Simulation summary

DFT-PBE predicts that cubic antiperovskite Mg3SbN has a bulk elastic modulus of 78 GPa. DFT (r2SCAN) gives GdCu4In (F-43m) a bulk elastic modulus of 114 GPa. DFT-PBE predicts that Zr4Nb5Ga (P4mm) has a bulk elastic modulus of 122 GPa. DFT (r2SCAN) gives ThCoAl (C2/m) a bulk elastic modulus of 102 GPa. r²SCAN+rVV10 gives Mg2Pb (Fm-3m) a bulk elastic modulus of 43 GPa. In the lab, it shows a bulk modulus of 38.6 GPa. DFT (r2SCAN) gives NiW2O6 (P4_2/mnm) a bulk elastic modulus of 236 GPa. DFT (r2SCAN) predicts that SrBeNCl (Cmce) has a bulk elastic modulus of 68 GPa. DFT (r2SCAN) predicts that TaCoAs (Pnma) has a bulk elastic modulus of 227 GPa. r²SCAN+rVV10 predicts that CuMn2O5(OH) (Pmn2_1) has a bulk elastic modulus of 206 GPa. r²SCAN+rVV10 gives CsCrF5 (Pnma) a bulk elastic modulus of 26 GPa. DFT (r2SCAN) gives Ni2Ge (P-62m) a bulk elastic modulus of 184 GPa. DFT (r2SCAN) predicts that Ti2TcAl (Fm-3m) has a bulk elastic modulus of 170 GPa. DFT-PBE gives W5FeB4 (P4/m) a bulk elastic modulus of 322 GPa. DFT (r2SCAN) predicts that LiAgBe4 (F-43m) has a bulk elastic modulus of 103 GPa. DFT-PBE predicts that Ti5SnS4 (P-6m2) has a bulk elastic modulus of 125 GPa. r²SCAN+rVV10 gives HgTi2N2Cl4 (P2_1/c) a bulk elastic modulus of 34 GPa. DFT (r2SCAN) predicts that Al2Se3 (Cc) has a bulk elastic modulus of 33 GPa. r²SCAN+rVV10 predicts that TlTmTe2 (P63/mmc) has a bulk elastic modulus of 37 GPa. DFT (r2SCAN) predicts that BaZrF6 (Cmme) has a bulk elastic modulus of 68 GPa. DFT (r2SCAN) predicts that LuPdSn (F-43m) has a bulk elastic modulus of 97 GPa. r²SCAN+rVV10 gives CaBe2Ge2-type SrPd2Sb2 a bulk elastic modulus of 88 GPa. DFT (r2SCAN) predicts that Nb2CBi (P-3m1) has a bulk elastic modulus of 68 GPa. DFT-PBE gives ordered Ti2Ta0.5Nb2.5 (P4/mmm) a bulk elastic modulus of 140 GPa. DFT (r2SCAN) gives AuVS2 (P6_3/mmc) a bulk elastic modulus of 85 GPa. r²SCAN+rVV10 gives CsCuBrCl2 (I4/mcm) a bulk elastic modulus of 23 GPa. DFT (r2SCAN) gives Hf2Pd (I4/mmm) a bulk elastic modulus of 144 GPa. DFT (r2SCAN) predicts that La3S3Cl (R3c) has a bulk elastic modulus of 61 GPa. DFT (r2SCAN) gives NaNO3 (P6_3/m) a bulk elastic modulus of 16 GPa. Measurements on NaNO3 (nitratine) find a bulk modulus of 25.8 GPa (single crystal, isothermal, single-crystal XRD). DFT (r2SCAN) predicts that Li2TaNbO4 (P-6m2) has a bulk elastic modulus of 171 GPa. DFT (r2SCAN) gives Pb5Br4F6 (I4/mmm) a bulk elastic modulus of 42 GPa. r²SCAN+rVV10 predicts that Eu2CoO4 (I4/mmm) has a bulk elastic modulus of 180 GPa. DFT-PBE gives ThCr2Si2-type PrCo2Si2 (I4/mmm) a bulk elastic modulus of 130 GPa.